{"formula": "neutral Mo–O bond hydrolysis in MoO2(OH)–OMoO2OH (MoO3 cluster model) in water", "case": "model with 6 extra explicit waters, bond hydrolysis in pure water", "xc": "ωB97M-V/C-PCM//B3LYP-D4", "remark": "this method missed its lab check; the metal has fewer neighbors than in many solids, so may react far more easily than its film; the metal may hold too few waters; ωB97M-V's barriers on metals are below measured ones; forms with a further bridge, which can be much lower, were left out", "Gibbs energy barrier at 25 °C (largest rise from the reactants or any minimum reached first) [kJ/mol]": 31.7, "log10 of the Eyring rate per bond in s⁻¹ (25 °C, in pure water)": 7.2}
{"formula": "CaF2", "sg": "Fm-3m", "case": "Na on Ca's site next to interstitial H, charge 0, C2v symmetry, atom: the defect's H, with 2 F, 1 Na and 1 Ca as neighbours", "xc": "r2SCAN meta-GGA", "on-site force constant (stiffest axis, with all other atoms held) [eV/Å²]": 9.06, "on-site force constant (middle axis, with all other atoms held) [eV/Å²]": 8.45, "on-site force constant (softest axis, with all other atoms held) [eV/Å²]": 4.19, "harmonic zero-point energy with H less that with D [meV]": 74}
{"formula": "GaAs", "case": "Si substituting for Ga adjacent to the H interstitial, most favourable atomic arrangement for each defect charge", "xc": "HSE06 hybrid DFT", "lowest principal value of the elastic dipole (positive if it expands the crystal) (charge 0) [eV]": -1.3, "middle principal value of the elastic dipole (positive if it expands the crystal) (charge 0) [eV]": -0.4, "highest principal value of the elastic dipole (positive if it expands the crystal) (charge 0) [eV]": -0.4}
{"formula": "β-Ga2O3", "sg": "C2/m", "case": "Fe on Ga's site next to Zr on Ga's site, charge +1, spin 5/2, on the Ga site with 6 O at a mean 2.00 Å and the Ga site with 6 O at a mean 2.00 Å, about C1 symmetry, nucleus: O with 3 Ga at 1.87 to 2.10 Å and 1 Fe at 2.05 Å, 2.05 Å from the atom with the most spin", "xc": "HSE06 hybrid DFT", "principal ¹⁷O hyperfine value (smallest in size) [MHz]": -6.91, "principal ¹⁷O hyperfine value (middle in size) [MHz]": -7.14, "principal ¹⁷O hyperfine value (largest in size) [MHz]": -15.8, "core-polarization part of the isotropic ¹⁷O hyperfine coupling [MHz]": 2.35}
{"formula": "second transition state of water attack on the SiO2 model cluster Si(OSiH3)(OH)2-OH in aqueous solution (Si–O cleavage pathway)", "case": "3 further explicit waters, in pure water, associative path; at this point: 2 H transfers", "xc": "B3LYP-D4/C-PCM", "Si-O distance (bond to the leaving group) [Å]": 1.700, "magnitude of the imaginary frequency [cm-1]": 658}
{"formula": "orthorhombic YF3", "sg": "Pnma", "case": "interstitial Ar", "xc": "r2SCAN meta-GGA", "remark": "this charge state isn't settled", "distance from the Ar atom to its nearest neighbour, Y (charge +2) [Å]": 2.64}
{"formula": "gas-phase abstraction Cu(P(CH3)3)Cp + Cl → Cu(P(CH2)(CH3)2)Cp + HCl", "xc": "ωB97M-V//ωB97X-D3(BJ)", "remark": "this method missed its lab check on transition metals' reaction enthalpies", "reaction enthalpy at 298 K [kJ/mol]": -9.6, "Gibbs energy of reaction at 100 °C and 1 bar [kJ/mol]": -23.4, "Gibbs energy of reaction at 200 °C and 1 bar [kJ/mol]": -27.3, "Gibbs energy of reaction at 300 °C and 1 bar [kJ/mol]": -31.3, "Gibbs energy of reaction at 400 °C and 1 bar [kJ/mol]": -35.3}
{"formula": "3C-SiC", "case": "Mn interstitial, 300 K, defect conc. 1E20/cm3, q = +2, 5 unpaired e⁻, relaxation-time approx., excl. free-carrier scattering", "xc": "PBEsol (partly with r²SCAN force constants) + T-matrix and Boltzmann transport", "remark": "the same calculation in r2SCAN missed its lab check on dopants that give free carriers; the defect's scattering is probably a little low; leaves out scattering by the defect's spin or reorientation; may not be converged in the phonon mesh", "phonon frequency (below which 50% of the heat is carried) [THz]": 2.6, "phonon mean free path (below which 50% of the heat is carried) [nm]": 1100}
{"formula": "a-Si3N4 surface (4.3 NH2 nm⁻², 4.3 NH nm⁻²)", "case": "band of the antisymmetric N-H stretch of NH2 bonded to Si (the lower in wavenumber of 2 such; one mode per cell) at the reacting site after the step N-H* + SiMe3(NMe2) → N-SiMe3* + HNMe2, lateral cell size 1.2 nm²", "xc": "DFT (PBEsol)", "remark": "not checked against measurements; one small patch, and a learned potential made the glass; the product may have lower forms; rough, from few k-points", "infrared intensity (per cell, summed over both in-plane directions) [km/mol]": 35}
{"formula": "otherwise H-covered Ge(001) with a (2×1) reconstruction", "case": "reaction I* + H* → HI(g) (recombinative desorption) at the two atoms of one dimer (Ge-I and Sn-H), 2.56 nm² slab cell", "xc": "RPBE//r²SCAN+rVV10", "remark": "not checked against measurements", "reaction energy (to the separated products) [eV]": 1.28, "reaction energy (to the adsorbed products, before desorption) [eV]": 1.25, "desorption energy of the gaseous product [eV]": 0.03}
{"formula": "clean (001)-oriented slab of monoclinic ZrO2", "case": "etch step CHF3(g) → CF2 (near the surface, with no covalent bond to it) + F (on 2 Zr) + H (on 1 O) (CHF3 breaking its C-F bond), lateral cell area of 1.07 nm²", "xc": "r²SCAN+rVV10", "remark": "other bonds change too; the surface is metastable, as it has a lower form", "zero-point correction to the activation barrier (from the adsorbed state) [eV]": -0.18, "zero-point correction to the transition-state energy (relative to the separated reactants) [eV]": -0.15}
{"formula": "TiSi", "sg": "Pnma, orthorhombic", "case": "interstitial Nb diffusion, cell edges ordered b < c < a", "xc": "r2SCAN meta-GGA", "Bader charge of Nb (in the lowest state) [e]": 0.91, "magnetic moment of Nb (in the lowest state) [μB]": 0.01, "relaxation volume (in the lowest state) [Å³]": 25.6, "shortest Nb-Si distance (in the lowest state) [Å]": 2.58, "shortest Nb-Ti distance (in the lowest state) [Å]": 3.20}
{"formula": "otherwise adsorbate-free Si(001)-(2×1)", "case": "reaction I* + H* → HI(g) (recombinative desorption) at facing atoms of two dimer rows (Si-I and Ge-H), 2.36 nm² slab cell", "xc": "RPBE//r²SCAN+rVV10", "remark": "not checked against measurements; a state with two lone dangling bonds may have a lower, spin-polarized form", "reaction energy (to the separated products) [eV]": 1.47}
{"formula": "bare tetragonal SrTiO3(001), SrO-ended", "case": "ordered monolayer of the sulfonic acid C12H26O3S (R-SO3H → RSO3* + H*, R = dodecyl, H* on a surface anion), 2.2 molecules per nm², 2 per cell", "xc": "rev-vdW-DF2", "remark": "this kind of calculation missed its lab check", "monolayer thickness (from the uncoated surface's top atom to the molecules', not counting H) [Å]": 9.4}
{"formula": "amorphous gallium zinc oxide with an atomic Ga:Zn ratio of 5:1", "case": "O atom (bonded to 3 Ga and 1 Zn; 2.40 Å from the defect) at an O vacancy (charge +2; the missing O was bonded to 2 Ga and 1 Zn; nearest metals Ga at 2.0 Å, Ga at 2.1 Å, Zn at 2.5 Å, Ga at 3.6 Å and Zn at 3.7 Å)", "xc": "LAK on r²SCAN geometries", "remark": "such values missed their lab check; a learned potential made the glass", "quadrupole coupling C_Q of ¹⁷O [MHz]": -1.57}
{"formula": "amorphous indium zinc oxide with an atomic In:Zn ratio of 1:5", "case": "Zn atom (bonded to 5 O; to 4 O without the defect; 3.71 Å from the defect) at an O vacancy (charge 0; the missing O was bonded to 1 In and 3 Zn; nearest metals In at 2.1 Å, Zn at 2.2 Å, Zn at 2.5 Å, Zn at 2.7 Å and Zn at 3.1 Å)", "xc": "HSE06 on r²SCAN geometries", "remark": "such values missed their lab check; a learned potential made the glass; it may ionize in a larger cell", "quadrupole coupling C_Q of ⁶⁷Zn [MHz]": -25.5}
{"formula": "SnS-type Ge2STe monolayer, GeS side up and GeTe side down", "case": "uniform P reversal, clamped lattice", "xc": "HSE06 on r²SCAN+rVV10 geometries", "remark": "not checked against measurements; not at this method's own saddle", "switching barrier [meV per 4-atom cell]": 401.21}
{"formula": "F on O's site in amorphous Ga-Zn oxide (Ga:Zn = 2:1)", "xc": "DD-PBE0", "remark": "a learned potential made the glass; not checked against measurements", "standard deviation over sites of the reaction energy of filling the O vacancy (from ½F2, charge 0 when empty and +1 when filled, Fermi level at the conduction band minimum) [eV]": 0.41, "standard deviation over sites of the reaction energy of filling the O vacancy (from ½F2, charge +2 when empty and +1 when filled, Fermi level at the conduction band minimum) [eV]": 0.47}
{"formula": "MgZn3Se4", "sg": "P-43m", "case": "interstitial N, an ordered alloy", "xc": "DD-RSH-CAM", "remark": "a lower state may be missing; a charge may not be stable; the guest may have taken a host atom's site; this method missed its lab check", "transition level above valence band (+3/+1) [eV]": 0.01, "transition level below conduction band (+3/+1) [eV]": 3.37}
{"formula": "hexafluorobutadiene adsorbed on Ge(100)-(2×1), with one Cl on each dimer atom", "case": "adsorbed without dissociation, 0.78/nm²", "xc": "RPBE-D3//r²SCAN+rVV10", "remark": "not checked against measurements", "adsorption energy (negative if bound) [eV]": -0.22}
{"formula": "θ-Al2O3", "sg": "C2/m", "case": "N on O's site next to a vacancy of Al, charge -2, spin 1, on the Al site with 4 O at a mean 1.77 Å and the O site with 3 Al at a mean 1.83 Å, about Cs symmetry, nucleus: Al with 4 O at 1.75 to 1.81 Å, 4.05 Å from the atom with the most spin", "xc": "HSE06 hybrid DFT", "remark": "the isotropic part lacks core polarization", "isotropic ²⁷Al hyperfine coupling a [MHz]": 5.18, "axial ²⁷Al hyperfine coupling b (A∥ = a + 2b) [MHz]": 0.75}
{"formula": "adsorbate-free InAs(110)", "case": "reaction MeOH → OMe* + H* (dissociative adsorption), 1.57 nm² slab cell", "xc": "r²SCAN+rVV10", "length of the new H-As bond in the product [Å]": 1.53, "length of the new O-In bond in the product [Å]": 2.02}
{"formula": "Mo", "sg": "Im-3m, cubic", "case": "ordered alloy with Ir substituting for 1 of 16 Mo atoms, charge-neutral Mo15Ir cell with Pm-3m symmetry, uniaxial tensile loading along [100], all other stress components relaxed to zero", "xc": "r2SCAN meta-GGA", "strain energy (at 1% tensile strain) [meV/atom]": 1.7, "strain energy (at 2.5% tensile strain) [meV/atom]": 10.4, "strain energy (at 5% tensile strain) [meV/atom]": 39.5, "strain energy (at 7.5% tensile strain) [meV/atom]": 83.0, "strain energy (at 10% tensile strain) [meV/atom]": 136.1, "strain energy (at 11.2% tensile strain) [meV/atom]": 164.6}
{"formula": "Ag at the (114)[1-10] Σ9 STGB of fcc Cu", "case": "taking the place of copper atoms, 0.92 solute atoms per square nanometre", "xc": "r2SCAN meta-GGA", "remark": "a lower structure may exist", "shortest Ag-Cu distance [Å]": 2.60, "Bader charge of the Ag solute [e]": -0.11, "expansion normal to the boundary, relative to the clean one [Å]": 0.04}